DFT results

compound & method & remark & thermodynamic energy threshold E$_{thr}$ at 0 K [eV] \\
\hline
process e⁻ + Si(GeH$_3$)F$_3$ → SiF$_3$ + GeH$_3$⁻ (dissociative attachment, gas phase) & r²SCAN-D4//ωB97X-D3(BJ) & not checked against measurements & 1.62 \\
electron-attachment-induced fragmentation of vapor-phase InFBr$_2$ into InBr$_2$⁻ and neutral F & ωB97M-V//ωB97X-D3(BJ) & not checked against measurements & 1.17 \\